According to optB88-vdW//r2SCAN+rVV10, the reaction OH* + toluidine → C7H8N* + H2O (toluidine = p-toluidine) on amorphous SiO2 with 4.1×10¹⁴ OH/cm² (A = 1.45 nm² per cell) (remark: r2SCAN+rVV10 missed its lab check on barriers; one patch of a glass that a learned potential made; the slab has a lower form) has an Ea from the adsorbed state of 1.77 eV and an energy of the transition state with respect to the separated reactants of 0.40 eV.

According to rev-vdW-DF2//r2SCAN+rVV10, the reaction Si-H* + Ti(OiPr)4 → Si-Ti(OiPr)3* + iPrOH (ligand exchange on a hydrogen-ended surface) on H-terminated Si0.5Ge0.5(100)-(2×1) with one H per dimer atom (A = 1.22 nm² per surface cell) (remark: not checked against measurements; crowded by its periodic images; one random arrangement of the alloy) has an activation barrier from the adsorbed state of 1.13 eV, an ETS − E(separated reactants) of 0.37 eV and an Ea,rev (from adsorbed products) of 0.37 eV.

According to HSE06-D3(BJ)//r2SCAN+rVV10, the etch step (*N)3Si(NH2) + HF(g) + NH3(g) → (*N)3SiF + NH3(g) + NH3(g) (HF replacing NH2, with NH3 as the proton's relay) on amorphous Si3N4 with 4.3 NH2 and 4.3 NH per nm² (at the Si that starts bonded to N at 1.72, N at 1.75, N at 1.77 and N at 1.77 Å, whose 1.72 Å bond breaks, 1.16 nm² cell) (remark: r2SCAN+rVV10 missed its lab check on barriers; a lower adsorbed state, with the proton already passed, may exist; a proton is already shared or passed in the adsorbed state; its edge-sharing tetrahedra may be unusually reactive; one patch of a glass that a learned potential made; one site of one small amorphous model; the surface is metastable, as it has a lower form) has an energy barrier from the adsorbed reactants to the transition state of 1.41 eV.

At the r2SCAN+rVV10 level, the reaction GeH4 → GeH3* + H* (opening one of the surface's Si-Si bonds) on H-terminated Si(100)-(2×1), one H per surface dimer atom (A = 1.18 nm² per cell) (remark: this method missed its lab check on barriers) shows an Ea from the adsorbed state of 2.34 eV and an energy of the transition state with respect to the separated reactants of 2.15 eV.

At the HSE06-D3(BJ)//r2SCAN+rVV10 level, the reaction C2H5S* + H2 → EtSH + H* at a full inhibitor layer of ethanethiol (bound by EtSH + OH* → C2H5S* + H2O; 4.5 per nm²) on amorphous Al2O3 with 7.2×10¹⁴ OH/cm² (A = 1.11 nm² per cell) (remark: r2SCAN+rVV10 missed its lab check on layers' densities and losses; an approximate top, which may be no true saddle; one patch of a glass that a learned potential made; the slab has a lower form) shows an Ea from the adsorbed state of 1.50 eV and an energy of the transition state with respect to the separated reactants of 1.43 eV.

According to rev-vdW-DF2//r2SCAN+rVV10, the etch step NF3(g) → F (on 1 Ge) + NF2 (near the surface, with no covalent bond to it) (NF3 breaking its N-F bond) on bare Ge(111), with adatoms and rest atoms (2×2) (surface area of 1.66 nm² per cell) (remark: not checked against measurements; the path was followed in a higher electronic state) has an intrinsic activation energy (relative to the adsorbed reactant) of 0.16 eV, an ETS − E_separated reactants of 0.00 eV, a reverse barrier of 1.69 eV and an effective barrier, defined as the largest rise from any state to a later state of 0.16 eV.

At the optB88-vdW//r2SCAN+rVV10 level, the reaction N-H* + butanal → N-(butanal·H)* on AlN(0001), with NH2 on three in four of the top Al atoms and NH3 on the rest (1.00 nm² cell) (remark: r2SCAN+rVV10 missed its lab check on barriers; a lower, reacted state exists; the polar slab has an unscreened field) shows an Ea from the adsorbed state of 0.73 eV.

At the HSE06-D3(BJ)//r2SCAN+rVV10 level, the ligand transfer F* + SiHCl(CH3)2 → Cl* + SiHF(CH3)2, which hands Cl to a top Hf atom (originally bonded to 5 F and 3 O) on fluorinated monoclinic HfO2(-111) surface at a F coverage of 18.3 nm⁻² (surface area of 1.31 nm² per cell) (remark: r2SCAN+rVV10 missed its lab check on barriers; a lower path may exist; the starting site has a lower form; the surface is metastable, as it has a lower form) shows an intrinsic activation energy (relative to the adsorbed reactant) of 1.75 eV, an ETS − E_separated reactants of 0.95 eV and a reverse activation barrier relative to the adsorbed products of 0.55 eV.